the gas-phase protolysis MoCp(CO)2(NO) + CH3OH → Mo(CH3O)(CO)2(NO) + CpH was studied in r2SCAN-D4//ωB97X-D3(BJ) (remark: the same calculation in ωB97M-V missed its lab check on activation energies; the saddle lies below the separated products), where its enthalpy of the singlet transition state relative to the separated reactants at 298 K equals 99.6 kJ mol⁻¹.
Within RPBE//rev-vdW-DF2, the reaction Rh(acac)3* → Rh(acac)2* + acac* on Al/Rh-terminated RhAl(110) (acac: acetylacetonate) (remark: this method puts whole depositions too far uphill) is found to have a reaction energy with each species adsorbed separately of -0.82 eV.
an Al atom dissolved interstitially in amorphous AlN (defect charge +3, ensemble average over cells) was studied in DD-PBE0 on r2SCAN geometries (remark: not checked against measurements; a learned potential made the glass; a lower path may be missing), where its migration energy barrier to a distance of 10 Å, referenced to the lowest site equals 3.66 eV.
The (O_P + Hᵢ) complex in GaP (gallium phosphide) (ground-state configuration in each charge state) was studied in HSE06 (remark: not checked against measurements), where its relaxation volume in charge state 0 equals -7.6 Å^3, its biaxial strain coefficient of the formation energy, (001) plane, tensile strain positive, charge state q = 0 equals 47 meV/%, its dE_f/dε for uniaxial stress ∥ [110] (ε > 0 in tension, q = 0, min. over orientations) equals -43 meV/% and its highest slope of formation energy vs. tensile strain among defect orientations, uniaxial stress along [110], charge 0 equals 89 meV/%.
Within PBEsol on HSE06 geometries, N on O's site in Si2N2O (space group Cmc21) (charge +1, spin 1, about Cs symmetry) (remark: HSE06, which gave the structure, may spread the hole too far) is found to have a sum of N atomic spin populations of 1.92 electrons, a sum of O atomic spin populations of 0.07 electrons and a sum of Si atomic spin populations of 0.01 electrons.
Within r2SCAN, B_Ga in GaAs (gallium arsenide) (charge state q = 0) is found to have a direction-independent on-site spring constant k of boron of 9.5 eV/Å².
The (S_O + V_O) complex in monoclinic hafnium oxide (charge +2, on the O site with 3 Hf at 2.04 to 2.14 Å, atom: Hf with 5 O at 2.02 to 2.17 Å and 1 S at 2.43 Å, 2.3 Å from the defect) was studied in HSE06 ΔSCF on r2SCAN geometries (remark: such values missed their lab check, which had only other elements; the frozen core may make Hf's shifts 10 to 20% too large), where its Hf 4f XPS chemical shift relative to the defect-free host equals 0.42 eV.
Within HISS, Ag on Si's site next to interstitial H in diamond cubic Si (space group Fd-3m) (net spin 1 μB at charge +1 and 2 μB at charge 0) (remark: the spin is unsure; such values missed their lab check) is found to have an emission FWHM at 0 K for electron capture in charge state +1 of 0.10 eV and an emission linewidth at 0 K for hole capture by the 0 charge state of 0.10 eV.
Within harmonic transition-state theory on rev-vdW-DF2, the dissociation of adsorbed CoH(PF₃)₄ into adsorbed Co(PF₃)₄ and H on PF₃-precovered Al/Co-terminated CoAl(110) (1.9 PF₃/nm²) (in-plane cell area 1.6 nm²) (remark: this method missed its lab check on clean surfaces' barriers; the program warned about an electronic state; may be too fast, as any rise to the separated fragments isn't counted) is found to have a log10 of the forward rate coefficient in s⁻¹ at 200 °C of 9.9, a log10 of the forward rate coefficient in s⁻¹ at 300 °C of 10.5, a log10 of the forward rate coefficient in s⁻¹ at 400 °C of 10.9 and a log10 of the unblocked reaction probability per gas-surface encounter at 300 °C (no blocking by the layer) of -1.7.
Within PBE0-D3(BJ)/SMD//B3LYP-D4 with 12 explicit outer waters, the aqueous half-reaction [IrCl4(H2O)2] + e⁻ ⇌ [IrCl4(H2O)2]⁻ (remark: the method's mean absolute error on like measurements is 0.19 V) is found to have a standard electrode potential relative to the standard hydrogen electrode (SHE) of 1.24 V.
Within r2SCAN+rVV10//rev-vdW-DF2, solid Zn2(C10H24N3O)2(Me)2 (C10H24N3O has SMILES CN(C)CC([O-])(CN(C)C)CN(C)C) (molecular crystal, space group P21/c, Z = 2 in the primitive cell) (remark: the same calculation in rev-vdW-DF2 missed its lab check on differences between like compounds; melting and decomposition are ignored) is found to have a log10 of the vapor pressure in Pa at 25 °C of -10.5, a log10 of the vapor pressure in Pa at 125 °C of -3.0, a log10 of the vapor pressure in Pa at 175 °C of -0.5, a log10 of the vapor pressure in Pa at 225 °C of 1.5 and a T_sub(P_vap = 1 Torr) of 518 K.
Within r2SCAN+rVV10, HCHO adsorbed on Ru(0001), with a quarter layer of O in hcp hollows (2×2) (coverage 0.99 per nm², intact) is found to have a shortest bond from adsorbate C to surface Ru of 2.13 Å, a shortest bond from adsorbate O to surface Ru of 2.10 Å, a largest change in C-O bond length on adsorption of 0.213 Å and a largest change in C-H bond length on adsorption of -0.016 Å.
Within RPBE//rev-vdW-DF2, the reaction Si3H8* + Cl* → SiH3SiH2SiH2* + HCl* on Si-terminated PtSi(011) (axes b < a < c) (remark: not checked against measurements) is found to have a reaction energy with each species adsorbed separately of 0.58 eV.
Within r2SCAN ΔSCF on HSE06 geometries, an O atom (bonded to 1 H at 0.97 Å, 1 Ga at 1.86 Å and 1 In at 2.31 Å; bonded to the added H; 3.8 Å into the amorphous InGa3Zn2O8 from the interface) at a Ga vacancy with added 2 H (charge -1; 2.4 Å into the amorphous InGa3Zn2O8 from the interface) in a stack of non-crystalline Al₂O₃ layer over a non-crystalline InGa₃Zn₂O₈ underlayer (remark: atoms' shifts narrowly missed their lab check; one small model of the interface; includes a wider rearrangement of the stack) is found to have an O 1s binding energy shift relative to the average inside the defect-free amorphous InGa₃Zn₂O₈ of 0.85 eV.
Within PBEsol, the band of the O-H stretch of hydrogen-bonded OH bonded to Si (one mode per cell) at the reacting site after the step O-MoCl4* + H2O → O-MoCl3(OH)* + HCl (earlier: MoCl5 binds at O-H and loses Cl as HCl) on hydroxylated α-cristobalite SiO₂(101) (single silanols, 4.9 OH/nm²) (in-plane cell area of 1.6 nm²) (remark: such values missed their lab check in r2SCAN+rVV10; the product may have lower forms) is found to have a wave number (harmonic) of 3387 cm^-1.
the gas-phase dissociative ionization e⁻ + CBrI3 → CBrI2 + I⁺ + 2 e⁻ was studied in B2GP-PLYP-D3(BJ)//ωB97X-D3(BJ) (remark: this method's mean absolute error is over its lab check's limit), where its thermochemical threshold at 0 K equals 11.94 eV.
gaseous SbMe2(SMe)⁺ (doublet, cation of: (methanethiolato)dimethylantimony) was studied in ωB97X-D3(BJ), where its central atom–ligand distance d(Sb–C) equals 2.107 Å, its Sb–S interatomic distance equals 2.324 Å, its angle subtended at Sb by two C atoms equals 108 °, its smallest C–Sb–S bond angle equals 103 ° and its widest angle at antimony between Sb–C and Sb–S bonds equals 108 °.
The etch step *Ga + *OH + HF(g) → *Ga-F + H2O(g) (HF turning OH into H2O, with its F going to Ga) on amorphous InGaZnO4 with 6.9 OH per nm² (1.16 nm² cell) was studied in HSE06-D3(BJ)//r2SCAN+rVV10 (remark: not checked against measurements; one patch of a glass that a learned potential made; the surface is metastable, as it has a lower form), where its adsorption energy before reaction (negative if bound) equals -0.76 eV, its ΔEr from isolated reactants to desorbed products equals -0.34 eV, its energy of reaction at the most favorable site found, from isolated reactants to desorbed products equals -0.36 eV, its ΔE_rxn (separated reactants → adsorbed products, before desorption) equals -0.96 eV and its desorption energy of the volatile product equals 0.63 eV.
WOF₃ on Si-terminated tetragonal WSi₂(112) was studied in rev-vdW-DF2 (remark: this method missed its lab check; some starts fell apart, so it may be short-lived), where its adsorption energy E_ads (negative = bound) equals -3.36 eV and its formation energy (reference phases: W(s), HF(g), H₂O(g), H₂(g)) equals -3.28 eV.
the gas-phase reaction BMe2Cl → BMe2 + Cl was studied in a collision-limit estimate on PBE0-D3(BJ) (remark: not checked against measurements), where its log10 of the upper limit to the high-pressure-limit rate constant (s⁻¹) at 200 °C equals -39.3, its log10 of the upper limit to the high-pressure-limit rate constant (s⁻¹) at 300 °C equals -29.4 and its log10 of the upper limit to the high-pressure-limit rate constant (s⁻¹) at 400 °C equals -22.4.
Within r2SCAN+rVV10//rev-vdW-DF2, the reaction CHC* + O* → C2* + OH* on Mo(110) (remark: the same calculation in rev-vdW-DF2 missed its lab check) is found to have an energy barrier measured from the isolated adsorbed reactants of 1.76 eV.
Within rev-vdW-DF2 with spin-orbit coupling, a 5-layer stack of MoS2 in AbA CaC AbA BaB AbA stacking (stacking sequence read from the bottom up, capital letters denote anions) (remark: not checked against measurements) is found to have an energy of the conduction band bottom at 0.53 of the Γ-to-K line with the top-side vacuum level set to zero of -4.624 eV, a CBM weight on layer 1 from the bottom of 10 %, a CBM weight on layer 2 from the bottom of 34 %, a CBM weight on layer 3 from the bottom of 30 %, a CBM weight on layer 4 from the bottom of 18 % and a CBM weight on layer 5 from the bottom of 7 %.
Within r2SCAN, antipolar orthorhombic (Pbca) Hf0.5Zr0.5O2 with Ce on 6.25% of the cation sites (clamped to the polar phase's (111) plane at 0% biaxial strain, in its own lowest orientation, one quasi-random Hf15Zr15Ce2O64 cell) (remark: not checked against measurements) is found to have a pseudocubic lattice parameter, shortest axis of 5.067 Å, an intermediate-length cell edge in the pseudocubic setting of 5.105 Å and a pseudocubic long-axis length of 5.271 Å.
Within transition-state theory on r2SCAN+rVV10 with RPBE's prefactor, a single Mo adatom on the Mo/Co(0001) surface alloy with 25% Mo in the top layer (remark: not checked against measurements; the added element's arrangement is assumed) is found to have a k_hop per path along the easiest direction (T = 25 °C) of 6.4e+08 s⁻¹, a k_hop per path along the easiest direction (T = 100 °C) of 3.6e+09 s⁻¹, a k_hop per path along the easiest direction (T = 250 °C) of 2.6e+10 s⁻¹ and a k_hop per path along the easiest direction (T = 400 °C) of 7.7e+10 s⁻¹.
gaseous CHF2CHF2 (name: 1,1,2,2-tetrafluoroethane) was studied in PBE0-D3(BJ)//ωB97X-D3(BJ), where its IP_vert equals 12.46 eV and its adiabatic ionization energy (AIE) equals 11.25 eV.
cyclo[CH2CH2CH2CH2CH] adsorbed on Si-terminated ZrSi2(021) (axes c < a < b) was studied in RPBE//rev-vdW-DF2 (remark: the same calculation in rev-vdW-DF2 missed its lab check), where its formation energy w.r.t. CH₄(g) + H₂(g) equals 4.41 eV.
Within transition-state theory with Eckart tunneling on CCSD(T)//ωB97X-D3(BJ), the vapor-phase conversion of RhCl(CO) into RhH(NH₂)Cl(CO) via NH₃ oxidative addition (remark: the same calculation in ωB97M-V missed its lab check on rates; needs a change of spin, so may be far slower; may be far slower at low pressure; its basis overbinds saddles with such heavy atoms, so the barrier is probably too low) is found to have a log10 of the high-pressure-limit rate constant (cm³ molecule⁻¹ s⁻¹) for the singlet pathway at 100 °C of -14.0, a log10 of the high-pressure-limit rate constant (cm³ molecule⁻¹ s⁻¹) for the singlet pathway at 200 °C of -13.7, a log10 of the high-pressure-limit rate constant (cm³ molecule⁻¹ s⁻¹) for the singlet pathway at 300 °C of -13.5 and a log10 of the high-pressure-limit rate constant (cm³ molecule⁻¹ s⁻¹) for the singlet pathway at 400 °C of -13.3.
Within r2SCAN+rVV10, a freestanding (110)-oriented monoclinic Hf₀.₅Zr₀.₅O₂ (P21/c) thin film with a thickness of 8 cation layers (ordered in alternate Hf and Zr planes, 2×1 simulation cell, zero adsorbate coverage) (remark: not checked against measurements; the k-mesh can miss a band edge) is found to have an electron affinity (EA) from the bulk conduction band minimum, higher-vacuum-level face of 1.83 eV and a bulk-referenced electron affinity (lower-vacuum-level side) of 1.79 eV.
Rh(C₂H₄)(PF₃)₂* dissociation into Rh(PF₃)₂* and C₂H₄* on Rh(111) was studied in harmonic transition-state theory on rev-vdW-DF2 (remark: this method missed its lab check on barriers), where its log10 of the forward rate coefficient in s⁻¹ at 200 °C equals 8.1, its log10 of the forward rate coefficient in s⁻¹ at 300 °C equals 9.0, its log10 of the forward rate coefficient in s⁻¹ at 400 °C equals 9.7 and its base-10 logarithm of the per-site reverse rate constant in s⁻¹ at 300 °C and unit coverages equals 8.0.
Within PBE0-D3(BJ), gaseous AlH2Et is found to have a molecular dipole of 0.78 D, an E(HOMO) of -7.54 eV, a computed HOMO–LUMO gap of 6.20 eV, a ZPVE of 202.0 kJ mol⁻¹, an absolute entropy at 298 K (standard state) of 305 J/(mol K) and a harmonic wavenumber of the strongest infrared band of 1898 cm^-1.
Within RPBE on rescaled rev-vdW-DF2 geometries, Zn in place of one Ti atom 1.3 Å below the Al-terminated γ-TiAl(110) surface (indices of the four-atom cell) (remark: the same calculation in rev-vdW-DF2 missed its lab check on pure metals) is found to have an energy to replace one titanium atom with zinc using the elemental solids as reservoirs of 0.32 eV and a segregation energy relative to the equivalent site 4.2 Å below the surface (negative if this site is favored) of -0.04 eV.
Within scalar-relativistic Hartree-Fock, a two-atom system of uncharged Ar and Sc in free space (lowest electronic state found, relative to the separated-atom limit) (remark: not checked against measurements) is found to have a pair potential V(r) at r = 1.1 Å of 66.55 eV, a pair potential V(r) at r = 1.2 Å of 48.00 eV, a pair potential V(r) at r = 1.3 Å of 34.51 eV, a pair potential V(r) at r = 1.4 Å of 24.85 eV, a pair potential V(r) at r = 1.5 Å of 17.94 eV and a pair potential V(r) at r = 1.6 Å of 12.90 eV.